Cs2Pb2Cl5Br in Cmmm, no. 65 was studied in PET-OMat-S (machine-learned potential), where its lowest optical phonon at the zone centre (negative if imaginary) equals -36.41 cm⁻¹.